First-principles data

| Crystal | Space group | System | Functional | Result |
|---|---|---|---|---|
| Mo-Ni-Ga compound MoNiGa | I4mm | - | r²SCAN | softest optical mode frequency at q = 0 (negative if unstable) 155.8 cm⁻¹ |
| Mg2PbS3 | P-3m1 | +2% biaxial strain in the (0001) plane | PBEsol+D3(BJ) | atomic volume 19.8 Å³/atom |
| Nb-Zr compound NbZr₃ | Pmm2 | - | LDA | N(E) within ~0.2 eV of EF 1.170 states/eV per atom; average band velocity magnitude at EF 3.491 10⁵ m/s |
| MgHfF₆ (magnesium hafnium fluoride) | C2/m | - | PBEsol | bulk modulus B0 62 GPa |
| CdGa₄As₄Se | R3m | - | r²SCAN | atomic volume 23.8 Å³/atom |
| Ti2Au2InGa3 | Fmmm | - | LDA | N(E) within ~0.4 eV of EF 0.505 states/eV per atom |
| CaLaAgCu | F-43m | - | r²SCAN | ΔHf -0.19 eV per atom |
| γ-Ge₃N₄ | Fd3̄m | - | r²SCAN | atomic volume 9.9 Å³/atom |
| ordered Zr₀.₂₅Ti₀.₇₅S₂ | P1 | - | PET-OMAD-S (machine-learned potential) | polycrystalline transverse sound velocity 3.080 km s⁻¹; Debye temperature from elastic wave velocities 391.8 K |
| ordered In₀.₅Ga₀.₅F₃ | R3̄ | - | PET-MAD-S 1.6 (machine-learned potential) | Voigt–Reuss–Hill shear modulus 33.71 GPa; Young's modulus (Voigt–Reuss–Hill average) 75.68 GPa; elastic stiffness constant C11 68.97 GPa; elastic stiffness constant C12 -11.12 GPa; elastic stiffness constant C13 31.13 GPa; elastic stiffness constant C33 101.5 GPa |
| BaNb₂O₆ (barium niobium oxide) | C2/m | - | HSE06 | ΔHf -2.94 eV per atom |
| PbHgSeTe | Cm | - | r²SCAN | Debye temperature from elastic wave velocities 112.7 K |